O on N's site next to Zr on Al's site in wurtzite AlN [P63mc] (charge 0, spin 1, about Cs symmetry, nucleus: Al with 4 N at 1.87 to 1.91 Å, 2.9 Å from the atom with the most spin, mean of 2 alike) was studied in PBEsol on HSE06 geometries (remark: the ground state is unsure), where its ²⁷Al quadrupolar coupling constant equals -2.50 MHz and its ∫(ρ↑ − ρ↓) dV over the atom's Voronoi cell equals 0.053 electrons. Within DD-PBE0 on HSE06 geometries, a Ca–F defect pair (Ca(Al)–F(O)) in alpha-Al2O3 (charge +2, spin 1, about C1 symmetry, nucleus: Al with 6 O at 1.80 to 2.15 Å, 2.15 Å from the atom with the most spin) is found to have a ²⁷Al quadrupolar coupling constant of -7.01 MHz and a ∫(ρ↑ − ρ↓) dV over the atom's Voronoi cell of -0.008 electrons.